Calculated properties

TiTaMnIr, (110)-oriented film, ~9 Å thick, outermost Ir replaced by Pd / HISS / work function 4.6 eV
TiCoGe in P63mc, (10-10) surface, 6.9 Å film / DFT-r2SCAN / surface energy 2.5 J/m2
cubic SrLa2O4 in Fd-3m, P replacing O (P_O), 1 out of 16 / HISS (remark: doubtful) / calculated max. energy gap near E_F 1.749 eV
orthorhombic Nb3B4(100) surface in Immm, thickness t = 6.3 Å / r²SCAN+SOC / density of states within about 0.2 eV of the Fermi energy 0.374 states/eV per atom
orthorhombic Ni5Sn in Cmmm / DFT-r2SCAN (remark: doubtful: it includes the strain energy of another functional's geometry) / enthalpy of formation 0.0 eV atom⁻¹
BaZnTiSe4 in P4/nbm, (100) surface, 8.1 Å film / PET-OMat-S (machine-learned potential) / surface energy 0.1 J/m2
orthorhombic ordered Cd0.75Zn0.25S0.25Te0.75 in Amm2, neutral antisite Zn on the S sublattice (Zn_S), 32 atoms/cell / DFT-r2SCAN / mean outward displacement of first-shell atoms from the defect site 0.261 angstrom / maximum atomic displacement in the host lattice 0.562 angstrom
orthorhombic WAlO4(010) surface in Cmmm, thickness t = 13.3 Å / optB86b-vdW / work function 5.3 eV
Ba2LaRhO6 in Fm-3m / DFT-PBEsol / density of states within about 0.4 eV of the Fermi energy 0.405 states/eV per atom / spin polarisation near the Fermi level -49.12 % / largest atomic spin magnetic moment 0.988 μ_B
trigonal La2H2Cl3I in P3m1, F replacing Cl (F_Cl) (site 2 of 3), 1 out of 12 / HSE06+D3 / calculated max. energy gap near E_F 4.568 eV / calculated energy gap between occupied and unoccupied states 4.568 eV
PdNb2Te4Se2 in Cm / r²SCAN-L / density of states within about 0.4 eV of the Fermi energy 0.275 states/eV per atom
orthorhombic Ag5Cu4 in Fmm2 / DFT-HSE06 / calculated band gap 0.0 eV
monoclinic ordered Cs0.4Li0.6Br in C2/m, Se replacing Br (Se_Br) (4-fold site), 1 out of 15 / CAM-B3LYP (remark: doubtful) / calculated max. energy gap near E_F 5.071 eV
orthorhombic La2Rh3Co2B4 in Fmmm / DFT-HSE06 / density of states within about 0.4 eV of the Fermi energy 0.243 states/eV per atom
PtAl4Si in P4/mmm, neutral Si vacancy, 24-atom cell, from the pure elements / PET-OMat-S (machine-learned potential) / defect formation energy 1.2 eV
monoclinic Ti3V2CrC6 in C2/m, Sc replacing Ti (Sc_Ti) (site 1 of 2), 1 out of 6 / DFT-HSE06 / density of states within about 0.4 eV of the Fermi energy 0.152 states/eV per atom / spin polarisation near the Fermi level -0.49 % / net spin magnetisation per cell 5.237 μ_B / largest atomic spin magnetic moment 2.261 μ_B
rhombohedral ordered Hg0.4Zn0.6Se0.8Te0.2(010) surface in R3m, thickness t = 4.2 Å / r²SCAN+D4 / electron affinity (EA) 3.8 eV
rhombohedral Hf2CSb in R-3m / PET-MAD-S 1.6 (machine-learned potential) / elastic stiffness c44 94.44 GPa / Poisson's ratio (Hill) 0.268 / isotropic aggregate V_P 4.421 km s⁻¹ / transverse acoustic velocity v_T in polycrystalline form 2.490 km s⁻¹ / Debye temperature from elastic constants 319.0 K
trigonal Ti4V2C3N3 in P3m1 / PET-MAD-S 1.6 (machine-learned potential) / elastic stiffness c44 192.4 GPa / Poisson's ratio (Hill) 0.225
monoclinic ordered Ta0.5Nb0.5As0.5P0.5 in Pc, neutral antisite Nb on the Ta sublattice (Nb_Ta) (site 2 of 2), 32 atoms/cell / DFT-r2SCAN / mean outward displacement of first-shell atoms from the defect site 0.003 angstrom / maximum atomic displacement in the host lattice 0.009 angstrom
tetragonal Fe2NiGa in I4/mmm / DFT-HSE06 / calculated band gap 0.0 eV
tetragonal LaRh2B2N(100) surface in I4/mmm, thickness t = 5.8 Å / MS0 (remark: doubtful: it includes the strain energy of another functional's geometry) / surface energy 2.0 J/m2
tetragonal ordered Mg0.5Cd0.25Zn0.25Te in I-42m, Sb replacing Cd (Sb_Cd), 1 out of 4 / DFT-r2SCAN / a-axis lattice constant 6.492 angstrom / cell length c 25.29 angstrom / per-atom volume change ΔV/V_0 1.547 %
tetragonal Pd5Zn2Al in I4/mmm / DFT-PBEsol (remark: without LO-TO splitting) / highest optical phonon frequency at Γ 245 1/cm
tetragonal ordered Ta0.5Nb0.5W0.5Mo0.5(110) surface in P4mm, thickness t = 6.8 Å / DFT-HSE06 (remark: doubtful: it includes the strain energy of another functional's geometry) / surface energy 3.2 J/m2
rhombohedral ordered In0.25Al0.75As0.5Sb0.5(11-20) surface in R3m, thickness t = 10.6 Å / MS-PBEl (remark: doubtful: it includes the strain energy of another functional's geometry) / surface energy 0.5 J/m2
Ba2SrS3, (100) film, about 11 Å thick ({110} on the underlying cubic axes) / DFT-PBEsol / a-axis lattice constant 6.230 angstrom / cell length b 13.20 angstrom / average nearest-neighbor distance 2.977 angstrom / z_max − z_min of the atomic positions 8.687 angstrom
rhombohedral CsTlBr2 in R-3m, neutral Tl interstitial (Tl_i), 28-atom supercell, referenced to the pure elements / DFT-r2SCAN / defect formation energy 1.5 eV
monoclinic TiZrSeO5 in Pm / vdW-DF-C09 / magnetic moment 0.0 μB per atom
monoclinic LaAlTa2O8 in Cm, F replacing O (F_O) (site 4 of 8), 6.25% F doping / DFT-HSE06 (remark: doubtful) / net spin magnetisation per cell 0.000 μ_B / largest atomic spin magnetic moment 0.000 μ_B
Ga4NP2As in Cm, (010) surface, 3.7 Å film / DFT-HSE06 / calculated direct gap E_g,dir 3.119 eV
AgNi3In in C2/m / DFT (LDA) / magnetic moment 0.0 μB per atom